r2SCAN run on barium trimolybdate (BaMo3O10) (P21/c) finished: hole mass 2° off the c-axis = 7.8 m₀, hole effective mass along the b axis = 27 m₀, hole effective mass at 2° from the normal to the bc plane = 35 m₀